DD-PBE0 on HSE06 geometries predicts that the P_Si-Vac_O complex in low quartz (O2Si) (charge 0, spin 1/2, about C1 symmetry, nucleus: Si with 3 O at 1.64 Å, with the most spin) has a net spin on the atom (in its Voronoi cell) of 0.428 electrons.
PBEsol on HSE06 geometries gives the Fe_i-H_i complex in Si-I (charge 0, spin 3/2, about Cs symmetry, nucleus: Si with 1 H at 1.58 Å, 3 Si at 2.32 to 2.39 Å and 1 Fe at 2.39 Å, 2.39 Å from the atom with the most spin) a net spin on the atom (in its Voronoi cell) of 0.045 electrons.
HSE06 gives P on N's site in β-Si3N4 [P63/m] (charge +1, spin 1/2, on the N site with 3 Si at a mean 1.73 Å, about C3h symmetry, nucleus: Si with 4 N at 1.72 to 1.73 Å, 4.38 Å from the atom with the most spin, mean of 6 alike) (remark: this charge is never the stable one) a net spin on the atom (in its Voronoi cell) of 0.001 electrons.
HSE06 gives the point defect N_O in ferroelectric orthorhombic HfO2 (charge +2, spin 1/2, on the O site with 3 Hf at a mean 2.10 Å, about C1 symmetry, nucleus: Hf with 6 O at 1.99 to 2.28 Å and 1 N at 2.10 Å, 2.1 Å from the atom with the most spin) (remark: the electron may be partly the host's own) a net spin on the atom (in its Voronoi cell) of 0.001 electrons and a net d spin on the atom (in its PAW sphere) of -0.002 electrons.